Computed values

r2SCAN gives Sr2Pt2Ag (Immm, #71) a logarithmic mean energy of the phonons that couple in r2SCAN of 8.2 meV and a product of λ and the phonons' mean square energy of 22 meV².
HSE06 predicts that chalcopyrite MgGeP2 has an energy of formation of -0.4 eV per atom.
r2SCAN predicts that the (1 0 -1) face of Ca3AgSn3 (C2/m, #12) has a surface energy of 0.7 J/m².
r2SCAN predicts that LiPd3Ge2O6 (C2/m, #12) has an energy of formation of -1.4 eV per atom.
r2SCAN predicts that BaY2Au2ZnSb4 (I-42d, #122) has a net moment of 0.0 μB per atom.
r2SCAN gives Zr6AlO (R-3, #148) a shear modulus of 44 GPa and a Young's modulus of 117 GPa.
PBEsol-1/2 on As 4p and Ge 4p predicts that AlGe8As (R3m, #160) (shells: As 4p Ge 4p) has an excess of the least direct gap over the band gap in PBEsol-1/2 on As 4p and Ge 4p of 0.03 eV.
r2SCAN+U gives TiWO5 (P-1, #2) a bulk modulus of 136 GPa.
r2SCAN gives Rb2TiIr2WO12 (Cm, #8) a largest atomic moment of 0.95 μB, a magnetisation of 0.00 T and a lead of parallel spins over the best other order of -30 meV per magnetic atom.
HSE06+D3 gives (As2)(S6)2(As4O6)2 (R-3m, #166) a computed least direct gap of 2.87 eV, a density of 2.57 g/cm³ and an energy above competing phases of 152 meV/atom.
r2SCAN gives LiMnN2 (I-42d) a shear modulus of 51 GPa and a Young's modulus of 131 GPa.
r2SCAN predicts that KSr2Hg2V3O12 (I41/acd, #142) has a shear modulus of 24 GPa and a Young's modulus of 66 GPa.
r2SCAN gives Ba2ZrNbO6 (Fm-3m, #225) a shear modulus of 95 GPa and a Young's modulus of 241 GPa.
phonons alone in r2SCAN, at 300 K predicts that La5GaSe4 (I4/m, #87) has a mean free path of electrons at 300 K in r2SCAN, with any correction for spin-orbit coupling of 7.7 nm and a phonon-limited resistivity at 300 K of 36.84 μΩ cm.
Slack's formula on r2SCAN's elastic constants gives Au7InGa3Rh3O14 (P63) a lattice thermal conductivity at 300 K by Slack's formula of 0.8 W/(m K).
r2SCAN+rVV10 predicts that RuAs4 (P-1, #2) has a volume of 19 Å³ per atom.
r2SCAN predicts that the (1 -1 0) face of Tl2MgNiAl4F18 (P-1, #2) has a surface energy of 0.7 J/m².
G₀W₀@r2SCAN (with r2SCAN's spin-orbit coupling added) predicts that Ba2WO4(O2) (P21/c, #14) has a computed least direct gap by G0W0 with spin-orbit coupling of 5.05 eV and a computed excess of the least direct gap over the band gap by G0W0 with spin-orbit coupling of 0.00 eV.
r2SCAN+rVV10 gives MgIn2P4 (I-42d, #122) a bulk modulus of 61 GPa.
Boltzmann equation in r2SCAN, with Si's mass set to 9 predicts that chalcopyrite BeSiN2 (I-42d, #122) (temperature: 300, mass of: Si, mass: 9.0) has a mean lattice thermal conductivity at 300 K by the Boltzmann equation in r2SCAN, with one element's mass changed of 315.02 W/(m K), a lattice thermal conductivity in its best direction at 300 K by the Boltzmann equation in r2SCAN, with one element's mass changed of 329.81 W/(m K), a lattice thermal conductivity in its worst direction at 300 K by the Boltzmann equation in r2SCAN, with one element's mass changed of 307.63 W/(m K), a ratio of the best direction's lattice thermal conductivity to the worst's at 300 K by the Boltzmann equation in r2SCAN, with one element's mass changed of 1.07, a mean lattice thermal conductivity with one isotope of each element at 300 K by the Boltzmann equation in r2SCAN, with one element's mass changed of 321.48 W/(m K) and a mean width of the phonons, as a share of their frequency, at 300 K by the Boltzmann equation in r2SCAN, with one element's mass changed of 0.12 %.
Boltzmann equation in r2SCAN, with Co's mass set to 27 gives Cu2CoAlO4 (P-3m1) (temperature: 300, mass of: Co, mass: 27.0) a mean lattice thermal conductivity at 300 K by the Boltzmann equation in r2SCAN, with one element's mass changed of 76.72 W/(m K), a lattice thermal conductivity in its best direction at 300 K by the Boltzmann equation in r2SCAN, with one element's mass changed of 85.15 W/(m K), a lattice thermal conductivity in its worst direction at 300 K by the Boltzmann equation in r2SCAN, with one element's mass changed of 72.51 W/(m K), a ratio of the best direction's lattice thermal conductivity to the worst's at 300 K by the Boltzmann equation in r2SCAN, with one element's mass changed of 1.17, a mean lattice thermal conductivity with one isotope of each element at 300 K by the Boltzmann equation in r2SCAN, with one element's mass changed of 78.20 W/(m K) and a mean width of the phonons, as a share of their frequency, at 300 K by the Boltzmann equation in r2SCAN, with one element's mass changed of 1.34 %.
Boltzmann equation in r2SCAN predicts that beta′-MoO3 (P21/c) (temperature: 300) has a mean lattice thermal conductivity at 300 K by the Boltzmann equation in r2SCAN of 4.64 W/(m K), a lattice thermal conductivity in its worst direction at 300 K by the Boltzmann equation in r2SCAN of 3.04 W/(m K), a ratio of the best direction's lattice thermal conductivity to the worst's at 300 K by the Boltzmann equation in r2SCAN of 2.44, a mean width of the phonons, as a share of their frequency, at 300 K by the Boltzmann equation in r2SCAN of 2.38 % and a share of the lattice thermal conductivity that is tunnelling between modes at 300 K by the Boltzmann equation in r2SCAN of 17.34 %.
r2SCAN+rVV10 gives PtTe (R-3m, #166) a density of 11.66 g/cm³, an energy above competing phases of -9 meV/atom, a cohesive energy of 4.64 eV/atom and a states at Fermi level of 0.44 per eV per atom.
r2SCAN+rVV10 predicts that the (10-10) face of BeTe (P63mc, #186) has a surface energy of 0.7 J/m².
AMSET without the carriers' screening of phonons (r2SCAN's bands fitted to HSE06's, with spin-orbit coupling) gives Na6LaBi3 (R-3m, #166) (temperature: 900, bands: hse06, carriers: electrons, doping: 19) a Seebeck coefficient with 10¹⁹ electrons per cm³ at 900 K by AMSET of -198 μV/K, a peak power factor with electrons at 900 K by AMSET of 13.4 μW/(cm K²), a peak power factor with electrons at 900 K by AMSET along the best axis of 19.1 μW/(cm K²), a ratio of the best axis's peak power factor with electrons at 900 K by AMSET to the worst axis's at that doping of 7.0 and a peak figure of merit with electrons at 900 K for an assumed lattice of 0.74.
r2SCAN predicts that the (01-15) face of CrB2 (R-3m, #166) has a surface energy of 2.7 J/m².
r2SCAN+U predicts that CsLiV2Si4O12 (C2/m) has a volume of 13 Å³ per atom.
r2SCAN predicts that InGa3O4(OH)4 (Pm) has a net moment of 0.0 μB per atom.
r2SCAN, for the best-conducting or the mean polarisation predicts that Na4Li2GeSbS2 (I4/mmm) (wavelength: 633, thickness: 10) has an energy of the lowest plasmon for the best-conducting or the mean polarisation of 3.03 eV and a photon energy at which transitions between bands give an ε2 of 1 for the best-conducting or the mean polarisation of 0.39 eV.
r2SCAN predicts that Al2TiO5 (P-1) (remark: without LO-TO splitting) has a top optical phonon of 878 cm⁻¹.
HSE06 predicts that Lu2CrTh3O12 (Cmme, #67) (temperature: 300) has a lattice thermal conductivity in its best direction at 300 K by the Boltzmann equation in HSE06 of 7.67 W/(m K), a mean lattice thermal conductivity with one isotope of each element at 300 K by the Boltzmann equation in HSE06 of 5.85 W/(m K), a share of the heat-carrying phonons' scattering that is by four-phonon collisions at 300 K by the Boltzmann equation in HSE06 of 7.8 %, a free path beyond which half of the heat is carried at 300 K by the Boltzmann equation in HSE06 of 15.5 nm, a lattice thermal conductivity along a at 300 K by the Boltzmann equation in HSE06 of 7.24 W/(m K) and a lattice thermal conductivity along b at 300 K by the Boltzmann equation in HSE06 of 7.67 W/(m K).
r2SCAN+rVV10 gives the (1 1 0) face of CdInGaSnP4 (P222, #16) a surface energy of 0.8 J/m².